Calculated properties

Formula & System & Functional & Remark & Result \\
\hline
H-covered Si(100)-(2×1) at 1 ML (one H per dimer atom) & reaction Si-H* + SiHCl3 → Si-SiHCl2* + HCl (ligand exchange on a hydrogen-ended surface), slab model with a 1.18 nm² lateral cell & transition-state theory on ωB97M-V//r²SCAN+rVV10 with a CCSD(T) cluster correction & not checked against measurements & base-10 logarithm of the rate constant (s⁻¹) at 300 °C, with the adsorbed state as the initial state -5.8; base-10 logarithm of the rate constant (s⁻¹) at 400 °C, with the adsorbed state as the initial state -3.0 \\
amorphous SiO$_{2}$ with an OH coverage of 4.1 nm⁻² & etch step (*O)2Si(OH)2 + HF(g) + H2O(g) → (*O)2SiF(OH) + H2O(g) + H2O(g) (HF replacing OH, with H2O as the proton's relay), initial d(Si–O) = 1.60, 1.63, 1.64, 1.64 Å at one Si site, 1.45 nm² supercell & transition-state theory on HSE06-D3(BJ)//r²SCAN+rVV10 & r2SCAN+rVV10 missed its lab check on barriers; one patch of a glass that a learned potential made; one site of one small amorphous model; the products lie above the transition state; the surface is metastable, as it has a lower form & base-10 logarithm of the forward rate constant in s⁻¹ at 25 °C, with the adsorbed state as the initial state -1.6; base-10 logarithm of the forward rate constant in s⁻¹ at 250 °C, with the adsorbed state as the initial state 3.8; base-10 logarithm of the forward rate constant in s⁻¹ at 600 °C, with the adsorbed state as the initial state 6.7 \\
clean, 2×1-reconstructed three-layer Ge film on Si(001) & reaction PH3(g) → PH2* + H* (dissociative adsorption) at the two atoms of one dimer (bare Ge and bare Ge), slab model with a 2.36 nm² lateral cell & transition-state theory on rev-vdW-DF2//r²SCAN+rVV10 & r2SCAN+rVV10 missed its lab check on barriers & base-10 logarithm of the rate constant (s⁻¹) at 800 °C, with the adsorbed state as the initial state 8.2; base-10 logarithm of the rate constant (s⁻¹) at 1000 °C, with the adsorbed state as the initial state 8.9 \\
β-Si$_{3}$N$_{4}$ (0001) surface with NH$_{2}$ and NH densities of 6.0 and 6.0 nm⁻², respectively & reaction N-SiH2(NEt2)* + NH3 → N-SiH2(NH2)* + HNEt2 (co-reactant's ligand exchange; following N-H* + SiH2(NEt2)2 → N-SiH2(NEt2)* + HNEt2; the grafted Si is bonded to one NH of the surface), slab model with a 1.50 nm² lateral cell & transition-state theory on ωB97M-V//r²SCAN+rVV10 & r2SCAN+rVV10 missed its lab check on barriers & base-10 logarithm of the rate constant (s⁻¹) at 300 °C, with the adsorbed state as the initial state -1.2; base-10 logarithm of the rate constant (s⁻¹) at 400 °C, with the adsorbed state as the initial state 0.7 \\